formula; space group; case; functional; remark; result
MgO; Fm-3m, no. 225; B replacing Mg, charge -1, atom: O with 5 Mg at 1.96 to 2.05 Å, 3.0 Å from the defect; r2SCAN ΔSCF; such values missed their lab check; "ΔEB(O 1s) relative to the perfect crystal -1.35 eV; initial-state component of the oxygen 1s XPS chemical shift, referenced to the defect-free host -1.37 eV; core-hole screening component of the oxygen 1s XPS chemical shift vs. the defect-free crystal 0.02 eV"
CH2CO on Ni-terminated δ-Ni2Si(100), axes b < a < c; -; -; rev-vdW-DF2; -; "ZPE change on adsorption 0.06 eV; net Bader charge of the adsorbate -0.27 e; ΔΦ (after minus before adsorption) at one adsorbate per 1.05 nm² -0.27 eV; ω_max of the adsorbate (harmonic) 3098 cm⁻¹"
a-InZnO (In:Zn = 1:2); -; "O atom (bonded to 1 In and 3 Zn; 2.77 Å from the defect) at an O vacancy holding two H (charge 0; as two H on metals; the missing O was bonded to 2 In and 2 Zn; nearest metals Zn at 1.9 Å, In at 2.1 Å, In at 2.2 Å, Zn at 3.0 Å and Zn at 3.3 Å)"; DFT (r2SCAN); "not checked against measurements; a learned potential made the glass; with the core hole its sign may differ"; "initial-state ΔBE(O 1s) vs. the O mean in the defect-free film -0.13 eV; initial-state contribution to the O 1s binding energy shift, referenced to the same atom with no defect present -0.22 eV"
gas-phase reaction AlI3 → AlI2 + I; -; -; PBE0-D3(BJ); -; "d_reactant(Al-I), leaving ligand 2.451 Å; total Wiberg-Mayer bond order to the dissociating ligand 1.10; k_rel (relaxed force constant) of the bond undergoing dissociation 178 N/m; QTAIM charge of the leaving ligand in the reactant -0.72 e; non-ZPE-corrected dissociation energy to fragments in their unrelaxed geometries 347 kJ mol⁻¹"
low-density non-crystalline InGaZnO4 (mass density 5.53 g/cm³); -; "In atom (neighbours O at 2.05, 2.09, 2.15 and 2.40 Å; nearest metal Ga at 2.89 Å; 1.83 Å from the defect) at an O vacancy (charge +1; the missing O was bonded to 1 In and 2 Ga; nearest metals Ga at 1.7 Å, In at 1.8 Å, Ga at 2.5 Å, Zn at 3.4 Å and In at 3.4 Å)"; HSE06 on r2SCAN geometries; "a learned potential made the glass; this form is never the stable one in HSE06"; "s-like net spin within the atom's PAW radius 0.048 electrons; l = 1 projected spin population in the atom's PAW augmentation sphere 0.050 electrons; nd↑ − nd↓ in the atom's PAW sphere 0.020 electrons"
clean (110) surface of molybdenum; -; reaction SiMe2(nBu)(NMe2) → SiMe2(nBu)* + NMe2* (SiMe2(nBu)(NMe2) = butyl(dimethylamino)dimethylsilane), 1.12 nm² surface unit cell; rev-vdW-DF2//r2SCAN+rVV10; "r2SCAN+rVV10 missed its lab check on barriers; crowded by its periodic images"; "barrier height measured from the adsorbed state 0.52 eV; ΔE‡ relative to the separated reactants -0.88 eV"
a-InGaO (In:Ga = 3:1); -; Ga atom (bonded to 5 O at 1.84 to 2.13 Å), defect-free, melt-quenched sample 2; LAK on r2SCAN geometries; "such values missed their lab check; a learned potential made the glass"; C_Q(⁷¹Ga) -14.6 MHz
reaction Si3H8* + Cl* → SiH3SiH2SiH2* + HCl* on Si-terminated ZrSi2(021) (axes c < a < b); -; -; optB88-vdW//rev-vdW-DF2; "the same calculation in rev-vdW-DF2 missed its lab check; a pose with a barely broken bond is lower; a lower minimum lies just before the saddle; probably too high; only an estimate, as no saddle converged; further bonds break past the saddle"; Ea relative to separately adsorbed reactants 1.04 eV
H2O adsorbed on the Si-terminated Mo5Si3(110) surface; -; -; detailed balance with unit sticking on optB88-vdW//rev-vdW-DF2; the same calculation in rev-vdW-DF2 missed its lab check on binding energies; "log10 of the desorption rate constant in s⁻¹ at 200 °C 11.0; log10 of the desorption rate constant in s⁻¹ at 300 °C 11.7; log10 of the desorption rate constant in s⁻¹ at 400 °C 12.1"
Sn on In's site with added H near the interface of amorphous HfO2 on amorphous In2O3; -; 0.3 Å into the amorphous In2O3 from interface 1; hybrid DFT (HSE06); "one site in one model; this method missed its lab check"; A_iso(119Sn) of the atom with the highest spin population, q = +1 -11494.7 MHz
α-cristobalite SiO2(101) slab terminated by single silanols at a coverage of 4.9 nm⁻²; -; reaction aniline → NHPh* + H* (by N-H scission, opening one of the surface's Si-O bonds), 1.63 nm² surface unit cell; ωB97M-V//r2SCAN+rVV10; not checked against measurements; reaction energy from the separated reactants to the adsorbed products 0.71 eV
polar orthorhombic (Pca21) HfO2 with Sr on 6.25% of the cation sites and compensating vacancies on 3.12% of the O sites; -; stress-free, one quasi-random Hf30Sr2O62 cell, single domain, axis 1 the long one and 3 along the polarization as counted from fluorite; DFT-PBEsol; not checked against measurements; "second-order elastic constant C11 348 GPa; second-order elastic constant C22 345 GPa; second-order elastic constant C33 351 GPa; second-order elastic constant C23 116 GPa; second-order elastic constant C13 111 GPa; second-order elastic constant C12 136 GPa"
pristine rhodium (111) substrate; -; "C atom (bonded to 3 C and Ru; C-C 1.43 to 1.49 Å, C-Ru 2.21 Å) of intact adsorbed Ru(EtCp)2, adsorption density 1.01 nm⁻²"; PBEsol ΔSCF on r2SCAN+rVV10 geometries; "not checked against measurements; partly dissociated, with a bond stretched by over 18%"; core-level C 1s binding-energy shift (relative to C bonded to 3 C and Ru in gaseous Ru(EtCp)2, after adding the adsorbate-free surface's work function) -0.06 eV
atomic Si adsorbed on Si-terminated tetragonal MoSi2(112) precovered with 7.3 Si per nm²; -; 1.24 nm² surface supercell; RPBE//rev-vdW-DF2; "the same calculation in rev-vdW-DF2 missed its lab check on clean surfaces; the surface itself rearranges; the layer rearranges into a lower form than its reference; the search may have missed a lower arrangement of the layer"; "formation energy ΔEf with respect to gaseous SiH4 and H2 0.57 eV; change in E_ads with respect to the pristine surface (positive = less strongly bound) 0.55 eV"
tetragonal P42/nmc Hf0.5Zr0.5O2 co-doped with V on 6.25% of cation sites and N on 3.12% of anion sites; -; cell and ions relaxed to zero stress, single Hf15Zr15V2O62N2 SQS cell; r2SCAN+rVV10; -; "effective coordination number around V 3.9; average bond length of V 1.782 Å; effective coordination number around Hf 6.3; average bond length of Hf 2.122 Å; effective coordination number around Zr 6.6; average bond length of Zr 2.146 Å"
clean m-HfO2(-111); -; "surface Hf atom (bonded to 5 O, and to F of the adsorbate; 1.4 Å below the adsorbate-free surface's top heavy atom) beside reacted XeF2 (split into Xe (on Hf) and 2 × F (on Hf)), adsorption density 0.76 nm⁻²"; r2SCAN+rVV10; other products may be lower; "minimum Hf–O bond length 2.00 Å; max. Hf-O bond distance 2.14 Å; substrate–adsorbate bond distance d(Hf–F) 2.01 Å"
amorphous 1:1:4 indium-gallium-zinc oxide; -; "O atom (bonded to 1 Ga and 2 Zn; to 1 Ga and 3 Zn without the defect; 3.37 Å from the defect) at an O vacancy (charge +2; the missing O was bonded to 1 In and 3 Zn; nearest metals Zn at 2.0 Å, Zn at 2.3 Å, In at 2.4 Å, Zn at 2.6 Å and Zn at 3.3 Å)"; LAK on r2SCAN geometries; "such values missed their lab check; a learned potential made the glass"; ¹⁷O QCC (C_Q) -2.92 MHz
the gas-phase dissociative electron attachment e⁻ + TiCp(OMe)3 → Ti(OMe)3 + Cp⁻; -; -; PBE0-D3(BJ)//ωB97X-D3(BJ); not checked against measurements; thermochemical onset at 0 K 1.16 eV
gas-phase reaction AsH2Et → AsH2 + Et; -; -; CCSD(T)//PBE0-D3(BJ); -; ΔH_diss(298 K) of the bond 254.8 kJ mol⁻¹
Al; Fm-3m, no. 225; W_Al at the 1/2⟨110⟩ edge dislocation, b = 1/2⟨110⟩, line direction ⟨112⟩, slip plane (111), defect spacing of 9.8 Å along the line; DFT-PBEsol; -; "W nearest-neighbour distance in bulk 2.77 Å; q_Löwdin(W), bulk 0.06 e"
CHICO adsorbed on Ru(0001); -; -; rev-vdW-DF2; some starts fell apart, so it may be short-lived; "shortest O-Ru distance (adsorbate O, surface Ru) 2.10 Å; shortest C-Ru distance (adsorbate C, surface Ru) 2.08 Å; shortest I-Ru distance (adsorbate I, surface Ru) 2.65 Å; O–C bond distance in the adsorbate 1.31 Å; C–C bond length in the adsorbate 1.45 Å; C–H bond distance in the adsorbate 1.10 Å"
Si(110) with H termination away from the reaction site; -; "reaction GeH3* → GeH* + H2(g) (elimination from an adsorbed fragment; the group's H leaves with one of its own H atoms) at two bonded surface atoms (Ge-GeH3 and Ge-H), surface cell area 1.25 nm²"; r2SCAN+rVV10; "the saddle covers only part of the step; the surface rearranged as it relaxed"; ΔZPE‡ -0.12 eV
Mg in place of one Ni atom 0.3 Å below the Ni/Si-terminated NiSi(111) surface; -; axes b < a < c, Mg relaxes off the site; RPBE on rescaled rev-vdW-DF2 geometries; the same calculation in rev-vdW-DF2 missed its lab check on pure metals; "formation energy of substitutional Mg on the Ni site, referenced to solid Mg and ferromagnetic solid Ni 0.73 eV; segregation energy relative to the equivalent site 4.0 Å below the surface (negative if this site is favored) -1.69 eV"
fluorite AuAl2(110) slab carrying one N adatom per surface supercell; -; 153 Å² surface supercell; LAK + Boltzmann transport; "the same calculation in r2SCAN missed its lab check on pure metals; the bare face reconstructs in this cell; includes a change of the whole surface's reconstruction"; "surface diffuseness 1 − p (0 = fully specular) 0.655; (ρ_film − ρ0)·t/2 for a thick film with two identical surfaces, averaged over current directions 11.63 μΩ cm nm; (ρ_film − ρ0)·t/2 for a thick film with two identical surfaces, j ∥ [1-10] 12.22 μΩ cm nm; (ρ_film − ρ0)·t/2 for a thick film with two identical surfaces, j ∥ [001] 11.05 μΩ cm nm; diffuse surface scattering cross section per defect 57.3 Å²; defect-induced increase in the resistivity-thickness product, scaled to a defect density of 1 nm⁻² 10.18 μΩ cm nm"